{"compound": "Cd2 Hg1 Mg1 Se4", "space_group": "No. 121", "method": "r²SCAN+rVV10", "vibrational Helmholtz energy A_vib at 50 K [meV/atom]": 23, "vibrational Helmholtz energy A_vib at 100 K [meV/atom]": 16, "vibrational Helmholtz energy A_vib at 200 K [meV/atom]": -11, "vibrational Helmholtz energy A_vib at 298 K [meV/atom]": -50, "vibrational Helmholtz energy A_vib at 600 K [meV/atom]": -211, "vibrational Helmholtz energy A_vib at 1000 K [meV/atom]": -485}
{"compound": "Cl5 K1 Sn2", "space_group": "No. 140", "system": "holes", "method": "HSE06+SOC", "Seebeck coefficient at 300 K and a carrier concentration of 1e+18 cm⁻³ [uV/K]": 654, "Seebeck coefficient at 300 K and a carrier concentration of 1e+19 cm⁻³ [uV/K]": 456, "Seebeck coefficient at 300 K and a carrier concentration of 1e+20 cm⁻³ [uV/K]": 260, "Seebeck coefficient at 300 K and a carrier concentration of 1e+21 cm⁻³ [uV/K]": 79}